First-principles data

According to hybrid DFT (HSE06), NiPdSi4 (P4/mmm, tetragonal) has a density of states within about 0.4 eV of the Fermi level of 0.224 states/eV per atom.
According to SCAN, Sc6N3SO2 (C2/m, monoclinic) has a density of states within about 0.4 eV of the Fermi level of 0.281 states/eV per atom.
According to TPSS, VB4 (C2/m) has a density of states within about 0.4 eV of the Fermi level of 0.317 states/eV per atom.
According to HISS, Ti3GaN (Pm-3m, cubic) has a density of states within about 0.4 eV of the Fermi level of 0.730 states/eV per atom and a highest zone-centre vibration of the computed cell of 670.0 cm⁻¹.
According to PBEsol+D3(BJ), GePbSi2C3Sn (Cm, monoclinic) has a density of states within about 0.4 eV of the Fermi level of 0.101 states/eV per atom.
According to DFT (r2SCAN), Hf5TiS6 (P-62m) (+1% biaxial strain in the (0001) plane) has a density of states within about 0.4 eV of the Fermi level of 0.130 states/eV per atom, an energy relative to the unstrained cell of 2.902 meV/atom and a mean in-plane stress, positive in tension of 2.738 GPa.
At the DFT-PBEsol level, GeTeSe (P3m1, trigonal) shows a density of states within about 0.4 eV of the Fermi level of 0.578 states/eV per atom and a highest zone-centre vibration of the computed cell of 185.0 cm⁻¹.
According to DFT (r2SCAN), zinc-blende Sn0.5Ge0.5 has a density of states within about 0.4 eV of the Fermi level of 0.037 states/eV per atom, a highest zone-centre vibration of the computed cell of 235.5 cm⁻¹ and an energy of mixing from Ge and Sn in the Fd-3m structure of 30.77 meV/atom.
According to DFT-PBEsol, ordered Mg0.6Cd0.4 (C2/m, monoclinic) (remark: doubtful: it relaxed to a cell whose proportions differ from the given one's by over 8%) has a density of states within about 0.4 eV of the Fermi level of 0.336 states/eV per atom and a highest zone-centre vibration of the computed cell of 282.5 cm⁻¹.
At the SG4 level, Sr2WAlO6 (Fm-3m) shows a density of states within about 0.4 eV of the Fermi level of 0.410 states/eV per atom.
According to WC, Rh5Pb (P2/m, monoclinic) has a density of states within about 0.4 eV of the Fermi level of 1.313 states/eV per atom.
According to DFT-PBEsol, TaPt5 (P2/m, monoclinic) has a density of states within about 0.4 eV of the Fermi level of 0.713 states/eV per atom and a highest zone-centre vibration of the computed cell of 190.4 cm⁻¹.